Calculated properties

Within GGA-PBE, SiGe [Cm] (-1.6% biaxial strain in the (001) plane) is found to have a distance from Si to its farthest first-shell neighbor of 2.448 angstrom and a relative change in the (001) interplanar spacing of 0.631 %.
Within GGA-PBEsol, sillimanite (Al2SiO5) (under uniaxial strain of +2% in the [001] direction) is found to have a distance from Si to its farthest first-shell neighbor of 1.656 angstrom and an avg. transverse strain εT of -0.520 %.
RuNi3Si4 [Pm] (+1% biaxial strain in the (001) plane) was studied in GGA-PBE, where its distance from Si to its farthest first-shell neighbor equals 2.660 angstrom and its relative change in the (001) interplanar spacing equals -0.823 %.
ZrTi3Si4 [Pm] (-0.75% biaxial strain in the (001) plane) was studied in GGA-PBEsol, where its distance from Si to its farthest first-shell neighbor equals 2.848 angstrom and its relative change in the (001) interplanar spacing equals 0.666 %.
ordered Sn0.25Si0.75 [Pmn21] was studied in r²SCAN, where its distance from Si to its farthest first-shell neighbor equals 2.606 angstrom.
Within GGA-PBEsol, HfWTi2Si4 [Pm] (under uniaxial strain of +0.8% in the [100] direction) is found to have a distance from Si to its farthest first-shell neighbor of 2.825 angstrom and an avg. transverse strain εT of -0.226 %.
Si2N2O [Cmc21] (ε_biax = +1% in the (001) plane) was studied in GGA-PBEsol, where its distance from Si to its farthest first-shell neighbor equals 1.742 angstrom and its relative change in the (001) interplanar spacing equals -0.308 %.
Within GGA-PBEsol, RuCo2PdSi8 [Pmmm] (at 12 GPa) is found to have a distance from Si to its farthest first-shell neighbor of 2.640 angstrom and a volumetric strain of -5.918 %.
Within r²SCAN, Zr2MoRu3Si3 [Amm2] is found to have a distance from Si to its farthest first-shell neighbor of 2.793 angstrom.
Within GGA-PBE, TiTaSiGe [Pmmm] is found to have a distance from Si to its farthest first-shell neighbor of 3.028 angstrom.
TiTaSi4 [F222] (ε_biax = +1% in the (010) plane) was studied in r²SCAN, where its distance from Si to its farthest first-shell neighbor equals 3.267 angstrom and its relative change in the (010) interplanar spacing equals -0.277 %.
Within GGA-PBEsol, Ti7NiSi8 [Cm] (-0.8% biaxial strain in the (100) plane) is found to have a distance from Si to its farthest first-shell neighbor of 2.774 angstrom and a relative change in the (100) interplanar spacing of 0.632 %.
Within GGA-PBEsol, ordered Sn0.5Si0.5O2 [Cmmm] (ε_biax = +1% in the (001) plane) is found to have a distance from Si to its farthest first-shell neighbor of 1.863 angstrom and a relative change in the (001) interplanar spacing of -0.647 %.
Within GGA-PBE, TiW2NbSi4 [Pmm2] (under uniaxial strain of +1.6% in the [100] direction) is found to have a distance from Si to its farthest first-shell neighbor of 3.064 angstrom and an avg. transverse strain εT of -0.491 %.
Hf3Co4Ni2Si6 [F222] (ε_biax = +1% in the (001) plane) was studied in GGA-PBEsol, where its distance from Si to its farthest first-shell neighbor equals 2.332 angstrom and its relative change in the (001) interplanar spacing equals -0.695 %.
Within r²SCAN, GeSi2O6 [C222] (under uniaxial strain of +0.5% in the [100] direction) is found to have a distance from Si to its farthest first-shell neighbor of 1.612 angstrom and an avg. transverse strain εT of -0.175 %.